First-principles data

With transition-state theory on r2SCAN+rVV10, we obtain for the reaction SiH3CH3(g) → SiH2CH3* + H* (dissociative adsorption; SiH2CH3 goes to the Si atom and H to the Ge atom) at the two atoms of one dimer (bare Si and bare Ge) on clean Si0.5Ge0.5(001)-2×1, strained to the lattice of Si (−2.0%) (2.36 nm² cell) (remark: this method missed its lab check on barriers; one random arrangement of the alloy) a log10 k<sub>ads</sub>→TS (k in s⁻¹) at 800 °C of 9.9 and a log10 k<sub>ads</sub>→TS (k in s⁻¹) at 1000 °C of 10.2.